Simulation summary

crystal; space group; system; functional; remark; result
HfVS4; -; free-standing 2D crystal, in-plane ε_xx = ε_yy = +4%; DFT-PBE; -; workfunction 6.06 eV
TiSSe; -; sheet, on the lattice of SnSSe; HSE06+SOC; -; computed E_gap 1.02 eV
In2GaAlO6; P-6m2; +2% biaxial strain in the (0001) plane, other dimensions held; DFT-PBEsol; -; "E_strain 11.44 meV atom⁻¹; mean in-plane normal stress in the tension-positive convention 7.588 GPa"
PtOTe; P3m1, No. 156; -; DFT-PBE; doubtful: it includes the strain energy of another functional's geometry; formation energy -0.16 eV atom⁻¹
Al3As2Sb; P3m1, No. 156; -; PBE0; -; computed lowest direct band-gap energy E_dir 2.104 eV
InGa3P3Sb; Pmm2, No. 25; +2.4% axial strain along [100] at fixed cross-section; PBEsol+D3(BJ); -; D(E) averaged from about 0.2 eV below to about 0.2 eV above E_F 0.015 states/eV per atom
CsCu3S2; P-3m1, No. 164; -; r2SCAN+D3(BJ); -; hole effective mass (harmonic mean over directions) 0.748 m₀
Sr3ZnHF7; Amm2; -; DFT-PBE; -; computed lowest direct band-gap energy E_dir 2.930 eV